First-principles data

ordered Hf$_{0.5}$Zr$_{0.5}$O$_{2}$ in Pc, hafnium-site strontium, spin-polarized, total moment 0 μB at charge state 0 and 1 μB at charge state -1 / DD-r2SCAN (remark: a lower electronic state was found; one charge is never the lowest (negative U); the host also self-traps holes; such barriers missed their lab check, and real ones can be far lower) / classical barrier to hole trapping by the defect in charge state -1, from configuration-coordinate curves 0.21 eV
baddeleyite-type HfO$_{2}$, oxygen vacancy neighboring hafnium-site tungsten, O site with Hf coordination number 4 and average bond distance 2.20 Å, supercell moment 1 μB for charge +1, 2 μB for charge 0 / r2SCAN (remark: such barriers missed their lab check, and real ones can be far lower) / classical electron capture barrier at charge +1 from the configuration coordinate diagram 0.20 eV / Marcus barrier for electron capture in charge state +1 0.18 eV